Simulation summary

Sr4FeSbO8 (Cmmm) by r2SCAN+U → density of states effective mass for electrons 12 m_e, effective density of states in the conduction band at room temperature 1.1e+21 per cm³, energy separation to the next conduction band of the same spin 0.12 eV, hole effective mass 6.8 m_e, mh* (DOS) 7.6 m_e, valence-band effective DOS at room temperature 5.2e+20 per cm³